Calculated properties

When monolayer H-MoTe2 on a polar monolayer of α-In2Se3 (2×2 on √3×√3 cells, rotated by 30°, the polar layer strained to fit, the polar layer's dipole away from H-MoTe2, which lies on its sixfold side) is calculated with optB86b-vdW (remark: not checked against measurements; rough, as the gap is nearly or fully closed), the valence band edge of H-MoTe2 relative to the vacuum below the polar layer is -4.400 eV, the conduction band offset (H-MoTe2's edge minus the polar layer's) is 1.186 eV and the conduction band edge of H-MoTe2 relative to the vacuum below the polar layer is -3.239 eV.